DFT results

1. non-crystalline InGaZnO<sub>4</sub>, Ga atom (bonded to 4 O at 1.84 to 1.88 Å), melt-quench model no. 2, without defects: r²SCAN (remark: such values missed their lab check; a learned potential made the glass) quadrupole interaction constant C_Q of the ⁷¹Ga nucleus -15.2 MHz, EFG asymmetry parameter η 0.26